Computed values

Y2NBr2Cl [C2/m, monoclinic], at T = 300 K by r2SCAN+rVV10 => phonon frequency below which 50% of the heat is carried 49 cm⁻¹, phonon frequency below which 90% of the heat is carried 145 cm⁻¹
Fe(SeO4)F [P-1], at 300 K by r2SCAN+U => phonon frequency below which 50% of the heat is carried 59 cm⁻¹, phonon frequency below which 90% of the heat is carried 233 cm⁻¹
YAG (yttrium aluminum garnet), at T = 300 K by DFT-r2SCAN => phonon frequency below which 50% of the heat is carried 66 cm⁻¹, phonon frequency below which 90% of the heat is carried 168 cm⁻¹
BeLuLa3S7 [P63, hexagonal], at T = 300 K by DFT-r2SCAN => phonon frequency below which 50% of the heat is carried 35 cm⁻¹, phonon frequency below which 90% of the heat is carried 109 cm⁻¹
LaSF [P63/mmc], at 300 K by DFT-r2SCAN => phonon frequency below which 50% of the heat is carried 83 cm⁻¹, phonon frequency below which 90% of the heat is carried 168 cm⁻¹
AlScCaSiO6 [C2, monoclinic], at T = 300 K by DFT-r2SCAN => phonon frequency below which 50% of the heat is carried 82 cm⁻¹, phonon frequency below which 90% of the heat is carried 232 cm⁻¹
Fe5CuO8 [F-43m, cubic], at T = 600 K by r2SCAN+U => phonon frequency below which 50% of the heat is carried 55 cm⁻¹, phonon frequency below which 90% of the heat is carried 205 cm⁻¹
CuAl5Te8 [C2], at 300 K by r2SCAN+rVV10 => phonon frequency below which 50% of the heat is carried 35 cm⁻¹, phonon frequency below which 90% of the heat is carried 74 cm⁻¹
Bi2Ge3Se6 [R3m], at 300 K by r2SCAN+rVV10 => phonon frequency below which 50% of the heat is carried 50 cm⁻¹, phonon frequency below which 90% of the heat is carried 91 cm⁻¹
MgCuO2 [Cmme, orthorhombic], at T = 300 K by DFT-r2SCAN => phonon frequency below which 50% of the heat is carried 96 cm⁻¹, phonon frequency below which 90% of the heat is carried 299 cm⁻¹
Cu3Ag3P2S8 [P1, triclinic], at T = 300 K by DFT-r2SCAN => phonon frequency below which 50% of the heat is carried 25 cm⁻¹, phonon frequency below which 90% of the heat is carried 76 cm⁻¹
Al2InP3 [Cc, monoclinic], at T = 600 K by DFT-r2SCAN => phonon frequency below which 50% of the heat is carried 46 cm⁻¹, phonon frequency below which 90% of the heat is carried 159 cm⁻¹
ZnBaTe2O7 [Ama2, orthorhombic], at T = 600 K by DFT-r2SCAN => phonon frequency below which 50% of the heat is carried 55 cm⁻¹, phonon frequency below which 90% of the heat is carried 301 cm⁻¹
FeYO4 [I41/amd, tetragonal], at T = 600 K by r2SCAN+U => phonon frequency below which 50% of the heat is carried 74 cm⁻¹, phonon frequency below which 90% of the heat is carried 192 cm⁻¹
aluminum monoxycarbide (Al2CO) [P-4m2, tetragonal], at T = 300 K by DFT-r2SCAN => phonon frequency below which 50% of the heat is carried 184 cm⁻¹, phonon frequency below which 90% of the heat is carried 347 cm⁻¹
CaLiAs [Pnma, orthorhombic], at T = 300 K by DFT-r2SCAN => phonon frequency below which 50% of the heat is carried 78 cm⁻¹, phonon frequency below which 90% of the heat is carried 133 cm⁻¹